formula & symmetry & case & method & remark & result \\
\hline
clean Ir(111) & - & Si atom (in C4H12N2Si; bonded to 2 N, and to 2 Ir of the surface) of reacted SiH2(NMe2)2 (split into C4H12N2Si (on Ir) and 2 × H (on Ir)), coverage 0.98 per nm² & r²SCAN ΔSCF on r²SCAN+rVV10 geometries & not checked against measurements; other products may be lower & core-level Si 2p3/2 binding-energy shift (relative to Si bonded to 2 H and 2 N in gaseous SiH2(NMe2)2, after adding the adsorbate-free surface's work function) -0.84 eV; initial-state part of the Si 2p3/2 shift (relative to Si bonded to 2 H and 2 N in gaseous SiH2(NMe2)2, after adding the adsorbate-free surface's work function) 2.21 eV; final-state (screening) part of the Si 2p3/2 shift (relative to Si bonded to 2 H and 2 N in gaseous SiH2(NMe2)2, after adding the adsorbate-free surface's work function) -3.05 eV \\
beryllium-doped HfO2 in the polar Pca2_1 phase, Be on 3.12% of cation sites with compensating V_O on 1.56% of O sites & - & clamped to the polar phase's (111) plane at -2% biaxial strain, in its own lowest orientation, one quasi-random Hf31BeO63 cell & r2SCAN & not checked against measurements & calculated Eg (counting any defect levels) 4.3 eV \\
single Ag atom adsorbed on monolayer 1T-SnS2 & - & - & r²SCAN+rVV10 & this method missed its lab check on metal adatoms; may depend on the cell and k-mesh & Eb of the adatom relative to the free atom (negative = bound) -1.759 eV \\
aqueous Si-Si bond cleavage of SiF2-Si by HF2⁻ plus NH4⁺, ten-atom silicon cage capped with H, edge site, as on the (100) face (cluster model) & - & 3 further explicit waters, etchant at 1 mol/L, its parts already together, associative path & B3LYP-D4/C-PCM & this method missed its lab check & Gibbs free energy increase at 25 °C between the two points that define the ωB97M-V barrier 77.0 kJ/mol \\
amorphous mixed oxide of indium, gallium and zinc in the atomic proportions 2:1:3 & - & O atom (bonded to 2 In and 2 Zn; 2.68 Å from the defect) at an O vacancy holding two H (charge 0; as two H on metals; the missing O was bonded to 1 Ga and 3 Zn; nearest metals Zn at 1.9 Å, Zn at 2.0 Å, Zn at 2.5 Å, Ga at 3.2 Å and Zn at 3.3 Å) & LAK on r²SCAN geometries & such values missed their lab check; a learned potential made the glass & NQCC C_Q for ¹⁷O 2.88 MHz \\
amorphous Ga2O3 & - & O atom (neighbours Ga at 1.83 Å (which has 4 O), Ga at 1.86 Å (4 O), Ga at 1.96 Å (6 O); 3.93 Å from the defect) at an O vacancy with one H 2.4 Å away (charge -1; as H on metal; the missing O was bonded to 4 Ga; the metals nearest to the vacant site are Ga at 1.2 Å, Ga at 1.5 Å, Ga at 3.2 Å, Ga at 3.4 Å and Ga at 3.4 Å) & r2SCAN & such values missed their lab check; a learned potential made the glass; metals trap two of the electrons & NQCC C_Q for ¹⁷O 3.80 MHz; asymmetry parameter η of the electric field gradient tensor 0.59 \\
wurtzite gallium(III) nitride & P63mc & N-site O next to Ga-site Li, charge +1, spin 1, about C1 symmetry, nucleus: Ga with 4 N at 1.92 to 1.95 Å, 1.95 Å from the atom with the most spin & PBEsol on HSE06 geometries & the isotropic part lacks core polarization & ⁶⁹Ga isotropic hyperfine coupling -36.0 MHz; dipolar hyperfine coupling T(⁶⁹Ga) (A∥ = A_iso + 2T) 1.03 MHz \\
perovskite CaTiO3 supercell of 8 formula units with 1 Ti replaced by In and 1 H added interstitially & - & lowest arrangement found, stress-free, space group P1, pseudocubic axes a ≤ b ≤ c & PBEsol on r²SCAN+rVV10 geometries & not checked against measurements & mean Z*aa(Ca) 2.49 e; average Born dynamical charge of Ca along b 2.42 e; mean cc component of the Born effective charge tensor of Ca 2.42 e; mean Z*aa(Ti) 6.25 e; average Born dynamical charge of Ti along b 6.10 e; mean cc component of the Born effective charge tensor of Ti 6.02 e \\
orthorhombic HfO2(100)/amorphous SiO2 stack & - & interstitial H (charge -1; 1.1 Å into the orthorhombic HfO2 from the interface; nearest its centre are H at 0.0 Å, Hf at 2.0 Å and Hf at 2.0 Å) in a stack & PBEsol on HSE06 geometries & atoms' shifts narrowly missed their lab check; one small model of the interface & defect-induced ΔEB(Hf 4f) (initial state, one atom 2.0 Å from the defect center, lower of 2 distinct values there) -0.52 eV; defect-induced initial-state Hf 4f binding-energy shift for one atom 2.0 Å from the defect center (higher-valued of 2 site types at that distance) -0.32 eV; defect-induced ΔEB(O 1s) (initial state, one atom 2.2 Å from the defect center, lower of 2 distinct values there) -0.51 eV; defect-induced initial-state O 1s binding-energy shift for one atom 2.2 Å from the defect center (higher-valued of 2 site types at that distance) -0.28 eV; O 1s ΔBE due to the defect (initial state, single atom, r = 2.3 Å from the defect centre) -0.25 eV; defect-induced ΔEB(O 1s) (initial state, one atom 2.5 Å from the defect center, lower of 2 distinct values there) -0.43 eV \\
fluorinated (-111) facet of m-HfO2 (θ_F = 18.3 nm⁻²) & - & C atom (bonded to 2 H, N and C; C-N 1.46 Å, C-C 1.53 Å; one of 3 alike) of intact adsorbed Hf(NEtMe)4, coverage 0.76 per nm² & PBEsol ΔSCF on r²SCAN+rVV10 geometries & its lab check passed, but had no case like this; the surface is metastable, as it has a lower form; a bond of the surface opens & C 1s BE (vs. E_vac of the adsorbate-free surface, one-point calibration to experiment) 291.63 eV \\
ZrO2:Ba,W (3.12 and 3.12 cat%, respectively) in the monoclinic P21/c phase & - & stress-free, one quasi-random Zr30BaWO64 cell & HSE06 on r²SCAN+rVV10 geometries & not checked against measurements & relative energy (polar Pca2_1 phase = 0) -44.5 meV per formula unit \\
one oxygen atom introduced into the amorphous Ru46W28N26 structure & - & in one cell, at the most stable site, with nearby atoms W 2.00, Ru 2.07, W 2.07, W 2.21 Å away, without zero-point energy & PBEsol on rescaled r²SCAN geometries & not checked against measurements; the glass itself settled at a site, which makes this unsure; a most stable site has a host atom moved to another place, and a lower one may have been missed; a learned potential made the glass & incorporation energy per atom at the most stable site (triplet O2 gas reference) -2.35 eV \\
one Nb atom on free-standing monolayer 1H-WS2 with O in place of one S of the upper face & - & - & rev-vdW-DF2 on r²SCAN+rVV10 geometries & not checked against measurements; a trap on the path costs more to leave; from below, a trap on the path costs more to leave; assumes that the spin changes freely & penetration barrier from above, relative to the landing site 2.94 eV; through-sheet diffusion barrier from below, starting at the landing site 2.44 eV \\
amorphous oxide of Ga and Zn in the atomic ratio 5:1 & - & O atom (bonded to 2 Ga and 1 Zn at 1.83 to 2.03 Å), defect-free, quenched sample 6 & r²SCAN with semicore states & such values missed their lab check; a learned potential made the glass & NQCC C_Q for ¹⁷O 4.00 MHz \\
interstitial H in amorphous In-Si-O with an In/Si atomic ratio of 5/1 & - & - & HSE06 (relaxed in HSE06) & a learned potential made the glass; not checked against measurements; the RPA puts such levels lower in energy & std. dev. over samples of the (+1/-1) CTL (lowest-energy site per charge state, hydride sites only at charge -1) 0.15 eV \\
Si2N2O & Cmc21 & Co on Si's site, charge +1, spin 3, about C1 symmetry, nucleus: Si with 1 O at 1.61 Å and 3 N at 1.71 to 1.75 Å, 3.09 Å from the atom with the most spin & DD-PBE0 on HSE06 geometries & the isotropic part lacks core polarization & ²⁹Si isotropic hyperfine coupling constant 4.01 MHz; anisotropic HF interaction constant b for ²⁹Si (defined by A∥ = a + 2b) -0.34 MHz \\